Simulation summary

formula	symmetry	case	method	remark	ΔEf [eV]
MoNbSe2Te2	P-6m2	neutral Mo-on-Te antisite (MoTe), 24-atom supercell, referenced to the pure elements	LDA	doubtful: it includes the strain energy of another functional's geometry	3.97